{"compound": "TaW5As6", "space_group": "Amm2, orthorhombic", "method": "PET-OMAD-S (machine-learned potential)", "polycrystalline transverse sound velocity [km s⁻¹]": 2.462, "θD from elastic constants [K]": 327.0}
{"compound": "Nb2Mo3", "space_group": "R-3m, rhombohedral", "system": "neutral vacancy on the Mo sublattice (next to 2 Mo and 6 Nb), Nb-rich environment, 35 atoms per supercell", "method": "PBEsol", "formation enthalpy [eV]": 3.30}